Simulation summary

Calculations on orthorhombic xenon (No. 69) with r²SCAN+D4+SOC yield a mean atomic volume of 69.4 Å³ per atom.

Calculations on Ga6NP4As (P3m1) with r2SCAN yield a formation enthalpy of -0.38 eV per atom.

Calculations on rhombohedral ordered InP₀.₈As₀.₂ (No. 166) with MACE-MPA-0 (machine-learned potential) yield a second-order elastic constant C44 of 38.81 GPa, a VRH Poisson's ratio of 0.308, a polycrystalline longitudinal sound velocity of 4.488 km/s, an isotropic aggregate V_S of 2.363 km/s and a θ_D from the mean sound velocity of 282.7 K.

With PBEsol, we obtain for orthorhombic LaAuCu₂ (No. 38) a mean atomic volume of 18.6 Å³ per atom.

With PBEsol, we obtain for gamma-Si3N4 (Fd-3m) (-1.5% biaxial strain in the (111) plane) an optical transition energy (median) of 10.22 eV, a strain energy E_s of 10.03 meV atom⁻¹ and an avg. in-plane stress (+ = tension) of -13.08 GPa.

Calculations on tetragonal Sc₂FeGa₄Sn₂ (No. 139) with HSE06 (remark: doubtful) yield a near-Fermi-level density of states (DOS, window half-width ≈ 0.2 eV) of 0.198 states/eV per atom.

With PBEsol+DMFT, we obtain for hexagonal Co₇Pd (No. 187) (+1% biaxial strain in the (10-10) plane) a largest lasting magnetic moment of any d shell in the paramagnetic regime of 0.933 Bohr magnetons, a largest instantaneous d-shell magnetic moment of 1.669 Bohr magnetons and a mass enhancement m*/m of 2.390.

With WC, we obtain for tetragonal FeNi₅ (No. 123) a net magnetization of 0.96 Bohr magnetons per atom.